Calculations on the Σ = 9 (114) symmetric tilt boundary about [1-10] in bcc tungsten decorated with interstitial phosphorus (one P atom per 0.21 nm² of GB area, tension normal to the GB at 0 K, lateral lattice parameters fixed, 34-site bicrystal, minimum width 4.5 Å, GB spacing 13 Å) with r²SCAN yield a mean lateral stress (at the highest normal stress, tension positive) of 15.4 GPa and a shear stress on the boundary plane (at the highest normal stress) of 0.0 GPa. Calculations on Re substituting for Mo at the Σ3 (111)[1-10] symmetric tilt grain boundary in bcc Mo (one Re atom per 0.17 nm² of GB area, tension normal to the GB at 0 K, lateral lattice parameters fixed, 30-site bicrystal, minimum width 4.5 Å, GB spacing 14 Å) with r²SCAN yield a mean lateral stress (at the highest normal stress, tension positive) of 25.9 GPa and a shear stress on the boundary plane (at the highest normal stress) of 0.0 GPa.